Calculated properties

Crystal; Case; Functional; Remark; Result
low-density amorphous structure of InGaZnO₄ at 5.53 grams per cubic centimetre; "O atom (of a hydroxyl; neighbours Ga at 1.86 Å (which has 4 O), Ga at 1.90 Å (4 O); H at 1.033 Å; 1.03 Å from the defect) at interstitial H (charge +1; as a hydroxyl; nearest metals Ga at 2.3 Å, Ga at 2.3 Å, Zn at 2.5 Å, In at 2.9 Å and In at 3.0 Å)"; LAK on r2SCAN geometries; "such values missed their lab check; a learned potential made the glass; includes a lasting rearrangement of the glass"; "C_Q (e²qQ/h) of ¹⁷O 6.64 MHz; asymmetry parameter of the nuclear quadrupole interaction 0.12"
amorphous 5:1:3 indium-gallium-zinc oxide; "O atom (bonded to 2 In and 1 Ga; 3.14 Å from the defect) at an O vacancy holding one H (charge +1; as H on metal; the missing O was bonded to 3 In and 1 Zn; nearest metals In at 1.9 Å, In at 2.5 Å, In at 2.5 Å, Zn at 2.6 Å and In at 3.3 Å)"; LAK on r2SCAN geometries; "such values missed their lab check; a learned potential made the glass; includes a lasting rearrangement of the glass"; C_Q (e²qQ/h) of ¹⁷O 4.76 MHz
amorphous 3:1:2 indium-gallium-zinc oxide; O atom (bonded to 1 In and 2 Ga at 1.84 to 2.34 Å), defect-free, quenched sample 6; r2SCAN meta-GGA; "such values missed their lab check; a learned potential made the glass"; "C_Q (e²qQ/h) of ¹⁷O 4.42 MHz; asymmetry parameter of the nuclear quadrupole interaction 0.61"
amorphous 4:1:1 indium-gallium-zinc oxide; "O atom (bonded to 2 In and 2 Ga; 3.95 Å from the defect) at an O vacancy (charge +2; the missing O was bonded to 3 In and 1 Ga; nearest metals In at 2.2 Å, Ga at 2.2 Å, In at 2.4 Å, In at 2.7 Å and Zn at 3.0 Å)"; HSE06 on r2SCAN geometries; "such values missed their lab check; a learned potential made the glass; includes a lasting rearrangement of the glass"; C_Q (e²qQ/h) of ¹⁷O 4.37 MHz
amorphous 4:2:3 indium-gallium-zinc oxide; "O atom (bonded to 3 In; 3.31 Å from the defect) at an O vacancy (charge 0; the missing O was bonded to 3 In; nearest metals In at 1.5 Å, In at 2.1 Å, In at 2.5 Å, Zn at 2.8 Å and Zn at 3.3 Å)"; LAK on r2SCAN geometries; "such values missed their lab check; a learned potential made the glass"; C_Q (e²qQ/h) of ¹⁷O 4.12 MHz
amorphous 1:3:2 indium-gallium-zinc oxide; "O atom (bonded to 1 In, 1 Ga and 1 Zn; 3.25 Å from the defect) at interstitial H (charge +1; as a hydroxyl; nearest metals Ga at 2.5 Å, Zn at 2.7 Å, In at 2.8 Å, Ga at 3.4 Å and Ga at 3.4 Å)"; LAK on r2SCAN geometries; "such values missed their lab check; a learned potential made the glass"; C_Q (e²qQ/h) of ¹⁷O 4.95 MHz
amorphous 2:1:2 indium-gallium-zinc oxide; "O atom (bonded to 4 In and 1 Zn; 3.65 Å from the defect) at an O vacancy (charge +2; the missing O was bonded to 2 Ga and 1 Zn; nearest metals Zn at 2.1 Å, Ga at 2.3 Å, Ga at 2.8 Å, Zn at 3.1 Å and In at 3.1 Å)"; LAK on r2SCAN geometries; "such values missed their lab check; a learned potential made the glass"; C_Q (e²qQ/h) of ¹⁷O -2.03 MHz
amorphous InZnO_x (In/Zn = 1/3); "O atom (bonded to 4 Zn; 3.89 Å from the defect) at an O vacancy (charge 0; the missing O was bonded to 2 In and 2 Zn; nearest metals In at 1.7 Å, Zn at 2.3 Å, In at 2.5 Å, Zn at 2.6 Å and Zn at 3.1 Å)"; LAK on r2SCAN geometries; "such values missed their lab check; a learned potential made the glass; it may ionize in a larger cell; includes a lasting rearrangement of the glass; the sign means little, as η is near 1"; C_Q (e²qQ/h) of ¹⁷O 1.75 MHz
amorphous InGaO_x (In/Ga = 1/2); "O atom (neighbours Ga at 1.85 Å (which has 5 O), Ga at 1.93 Å (4 O), In at 2.09 Å (6 O); 3.81 Å from the defect) at interstitial H (charge -1; as H on metal; nearest metals In at 1.8 Å, Ga at 1.9 Å, Ga at 3.2 Å, In at 3.3 Å and Ga at 3.7 Å)"; HSE06 on r2SCAN geometries; "such values missed their lab check; a learned potential made the glass; usually not the lowest form at this charge"; "C_Q (e²qQ/h) of ¹⁷O 6.12 MHz; asymmetry parameter of the nuclear quadrupole interaction 0.35"
amorphous Ga2O3; O atom (bonded to 3 Ga at 1.82 to 2.00 Å), defect-free, quenched sample 4; HSE06 on r2SCAN geometries; "such values missed their lab check; a learned potential made the glass"; C_Q (e²qQ/h) of ¹⁷O 3.92 MHz
amorphous InZnO_x (In/Zn = 1/1); O atom (bonded to 3 In and 1 Zn at 1.94 to 2.21 Å), defect-free, quenched sample 1; HSE06 on r2SCAN geometries; "such values missed their lab check; a learned potential made the glass"; C_Q (e²qQ/h) of ¹⁷O 1.51 MHz
amorphous In-Ga-Zn oxide (In:Ga:Zn = 1:2:1); "O atom (bonded to 2 Ga and 1 Zn; to 2 Ga and 2 Zn without the defect; 3.64 Å from the defect) at an O vacancy holding two H (charge 0; as two H on metals; the missing O was bonded to 1 In, 2 Ga and 1 Zn; nearest metals Ga at 1.8 Å, Ga at 2.1 Å, In at 2.1 Å, Zn at 2.6 Å and Zn at 3.6 Å)"; HSE06 on r2SCAN geometries; "such values missed their lab check; a learned potential made the glass"; C_Q (e²qQ/h) of ¹⁷O 3.76 MHz
amorphous 1:1:4 indium-gallium-zinc oxide; "O atom (bonded to 2 In and 2 Zn; 2.90 Å from the defect) at an O vacancy holding one H (charge +1; as H on metal; the missing O was bonded to 4 Zn; nearest metals Zn at 2.1 Å, Zn at 2.3 Å, Zn at 2.4 Å, Zn at 2.6 Å and Zn at 3.3 Å)"; r2SCAN meta-GGA; "such values missed their lab check; a learned potential made the glass; includes a lasting rearrangement of the glass"; "C_Q (e²qQ/h) of ¹⁷O -2.38 MHz; asymmetry parameter of the nuclear quadrupole interaction 0.26"
amorphous 1:1:2 indium-gallium-zinc oxide; "O atom (bonded to 3 In and 1 Zn; 3.09 Å from the defect) at an O vacancy holding two H (charge +2; as one H on metal and a hydroxyl; the missing O was bonded to 3 In and 1 Zn; nearest metals Zn at 1.9 Å, In at 2.0 Å, In at 2.3 Å, In at 2.9 Å and Zn at 3.7 Å)"; HSE06 on r2SCAN geometries; "such values missed their lab check; a learned potential made the glass"; C_Q (e²qQ/h) of ¹⁷O -2.42 MHz
amorphous In2O3; "O atom (bonded to 4 In; 2.90 Å from the defect) at an O vacancy (charge 0; the missing O was bonded to 3 In; nearest metals In at 1.5 Å, In at 1.8 Å, In at 3.0 Å, In at 3.6 Å and In at 3.7 Å)"; r2SCAN meta-GGA; "such values missed their lab check; a learned potential made the glass"; "C_Q (e²qQ/h) of ¹⁷O 2.84 MHz; asymmetry parameter of the nuclear quadrupole interaction 0.66"
amorphous InZnO_x (In/Zn = 1/5); O atom (bonded to 1 In and 3 Zn at 1.96 to 2.24 Å), defect-free, quenched sample 1; HSE06 on r2SCAN geometries; "such values missed their lab check; a learned potential made the glass"; C_Q (e²qQ/h) of ¹⁷O -1.87 MHz
amorphous 2:2:1 indium-gallium-zinc oxide; "O atom (bonded to 2 In and 1 Ga; 3.41 Å from the defect) at interstitial H (charge -1; as a hydroxyl; nearest metals In at 2.6 Å, In at 2.8 Å, In at 2.9 Å, Ga at 3.0 Å and In at 3.1 Å)"; r2SCAN meta-GGA; "such values missed their lab check; a learned potential made the glass; the structure isn't a minimum in HSE06; metals trap two of the electrons, and in HSE06 such forms are almost never as stable as charge +1; includes a lasting rearrangement of the glass"; "C_Q (e²qQ/h) of ¹⁷O 5.37 MHz; asymmetry parameter of the nuclear quadrupole interaction 0.52"